{"compound": "RbPdNiF₅", "space_group": "Imma, no. 74", "method": "PBE+U", "magnetic moment [μB per atom]": 0.00}
{"compound": "ordered Si₀.₂₅Ge₀.₇₅O₂", "space_group": "Immm, no. 71", "method": "DFT (PBEsol)", "longest distance from O to its first shell of neighbours [Å]": 1.923}
{"compound": "palladium(II) chloride", "space_group": "C2/m, no. 12", "method": "rev-vdW-DF2", "lowest optical phonon at the zone centre (negative if imaginary) [cm⁻¹]": 52.53}
{"compound": "B₂NP", "space_group": "P6̄m2, no. 187", "system": "at 1.5 GPa", "method": "r2SCAN+rVV10", "volume [Å³ per atom]": 12.6}
{"compound": "Sr₂TiRuO₆", "space_group": "P4/mmm, no. 123", "system": "+0.75% biaxial strain in the (001) plane", "method": "DFT-LDA", "density of states within about 0.2 eV of the Fermi level [states/eV per atom]": 0.368}
{"compound": "MgScAlO₄", "space_group": "R3m, no. 160", "system": "-1.6% uniaxial strain along [11-20]", "method": "rigid-ion Morse (force field)", "volume [Å³ per atom]": 10.7}
{"compound": "tin dioxide", "space_group": "P4₂/nmc, no. 137", "method": "DFT (PBE)", "remark": "doubtful", "static dielectric constant": 111.8, "measured": "SnO2 (cassiterite, P42/mnm): static permittivity 13 (natural mineral, dielectric-liquid separation method)"}
{"compound": "ordered ReS₁.₅Se₀.₅", "system": "two-dimensional structure", "method": "r2SCAN meta-GGA", "remark": "doubtful", "work function [eV]": 4.40}